{"compound": "Ir2Mo", "space_group": "I41/amd, no. 141", "method": "DFT-r2SCAN", "E_form [eV per atom]": -0.28}
{"compound": "CaSnSr", "space_group": "Pnma, no. 62", "method": "PET-MAD-S 1.6 (machine-learned potential)", "E_form [eV per atom]": -0.81}
{"compound": "Mg3Rh4W", "space_group": "I4/mmm, no. 139", "method": "DFT-r2SCAN", "E_form [eV per atom]": -0.47}
{"compound": "Br6Tl2Zr", "space_group": "C2/m, no. 12", "method": "LAK", "remark": "doubtful: it includes the strain energy of another functional's geometry", "E_form [eV per atom]": -1.59}